Calculated properties

rhombohedral Sr2NI (space group #166) was studied in DFT-r2SCAN, where its shear modulus (Hill average) equals 28.10 GPa, its Young's modulus (Hill average) equals 70.04 GPa, its elastic constant C11 equals 89.28 GPa, its elastic constant C12 equals 30.13 GPa and its elastic constant C13 equals 22.80 GPa.
Within HSE06+D3(BJ), C8H20Cl4Se2Sn (space group P21/c) is found to have a mean electron mass of 1.70 electron masses.
Within DFT-PBEsol, orthorhombic Sc2GaSb (space group #63) is found to have a bulk modulus of 73 GPa.
monoclinic Al2InGa5As7Sb (space group #6) (ε_[001] = +1%, uniaxial) was studied in vdW-DF3-opt2, where its calculated band gap equals 0.0 eV.
Within DFT-PBEsol, monoclinic CsCr5Se8 (space group #12) (under an applied pressure of 1.5 GPa) is found to have a largest spin moment on one atom of 2.939 μB.
tetragonal Rb3NbO4 (space group #121) was studied in vdW-DF-C09, where its energy of formation equals -2.4 eV per atom.
orthorhombic TaTi2C (space group #65) was studied in WC (remark: doubtful: it includes the strain energy of another functional's geometry), where its energy of formation equals -0.4 eV per atom.
monoclinic YSc6InN8 (space group #12) (under biaxial strain of +1% in the (001) plane) was studied in DFT-PBEsol, where its calculated band gap equals 0.3 eV.